Computed values

- orthorhombic ordered Pb2SnS2Te0.5Se0.5 (Amm2, No. 38): DFT-PBE Se–neighbour distance averaged over the 5 closest atoms 3.083 Å